Compound & System & Theory & Remark & Result \\
\hline
single-silanol-terminated (101) surface of α-cristobalite SiO$_{2}$ with a hydroxyl density of 4.9 nm⁻² & etch step (*O)3Si(CF3) + HF(g) → (*O)2SiF(CF3) + *OH (HF breaking the Si-O back bond), cell area 1.63 nm² & r2SCAN+rVV10 & this method missed its lab check on barriers & forward barrier from the adsorbed state 1.41 eV; E$_{TS}$ (relative to separated reactants) 0.87 eV; reverse barrier 1.28 eV \\
Si(100)-(2×1):F with one F on each dimer atom & etch step F2(g) → F (on a further Si and a further Si) + F (on the site's own Si), with the surface's Si-Si parted (the first reaction of F2 near the Si-Si back bond of (*Si)2SiF2; once the site has reacted with 1 F2), 1.18 nm² supercell & rev-vdW-DF2//r2SCAN+rVV10 & r2SCAN+rVV10 missed its lab check on barriers; another bond may react more easily; the saddle may be that of another motion & activation energy E$_{a}$, referenced to the adsorbed state 0.05 eV; E$_{TS}$ relative to the separated reactants -0.05 eV; reverse barrier 5.66 eV; effective activation energy E$_{a}$,eff (largest uphill climb from any state to a later one) 0.05 eV \\
β-Si$_{3}$N$_{4}$(0001) surface with OH and NH densities of 6.0 and 6.0 nm⁻², respectively & reaction O-H* + Hf(NO3)4 → O-Hf(NO3)3* + HNO3, surface cell area 1.50 nm² & ωB97M-V//r2SCAN+rVV10 & r2SCAN+rVV10 missed its lab check on barriers; includes a surface proton's move; the slab has a lower form & activation energy E$_{a}$ referenced to the adsorbed state 1.14 eV \\
hydrogen-passivated (2×1) reconstruction of the silicon (001) surface, outside the reaction site & reaction F* + H* → HF(g) (recombinative desorption) at the two atoms of one dimer (Ge-F and Ge-H), 2.36 nm² supercell & HSE06-D3(BJ)//r2SCAN+rVV10 & r2SCAN+rVV10 missed its lab check on barriers & reaction barrier 1.87 eV; backward barrier from the adsorbed products 0.44 eV; max(E$_{j}$ − E$_{i}$) over all states i and later states j of the reaction path, including the desorbed state 1.87 eV \\
bare β-Ga2O3(010) & reaction SiMe3(NMe2) → SiMe3* + NMe2* (dissociative adsorption), 1.37 nm² cell & RPBE//r2SCAN+rVV10 & r2SCAN+rVV10 missed its lab check on barriers & E$_{a}$ (relative to the adsorbed state) 1.11 eV; TS energy vs. separated reactants 0.78 eV; reverse barrier 2.03 eV \\
amorphous HfO$_{2}$ surface with an OH density of 6.7 nm⁻² & reaction C4H9S* + H* → BuSH at a full inhibitor layer of butanethiol (bound by BuSH + OH* → C4H9S* + H2O; 3.3 per nm²), surface cell area 1.19 nm² & optB88-vdW//r2SCAN+rVV10 & r2SCAN+rVV10 missed its lab check on layers' densities and losses; one patch of a glass that a learned potential made & activation energy barrier 0.87 eV; reaction energy ΔE, products in the adsorbed state 0.87 eV; energy change of reaction, with the gaseous product released from the surface 2.41 eV; desorption energy of the gaseous by-product 1.54 eV \\